Simulation summary

The band of the C-H stretch of CH bonded to three C (4 modes per cell) at the reacting site after the step C-H* + MoO2Cl2 → C-MoO2Cl* + HCl on H/diamond(111) (one H on each outermost C) (0.9 nm² cell) was studied in rev-vdW-DF2 (remark: not checked against measurements; the product may have lower forms), where its IR intensity per cell from the dynamic dipole normal to the surface equals 6.8 km/mol.
the reaction CN* → C* + N* on Si-terminated CoSi2(111) precovered with 16.1 Si per nm² (1.12 nm² cell) was studied in optB88-vdW//rev-vdW-DF2 (remark: the same calculation in rev-vdW-DF2 missed its lab check on clean surfaces' barriers; the saddle has no imaginary mode on a rigid slab; the surface itself rearranges), where its reaction barrier measured from the adsorbed reactant equals 1.83 eV and its transition-state destabilization relative to the clean surface, both energies referenced to the gas (positive = less stable) equals -0.56 eV.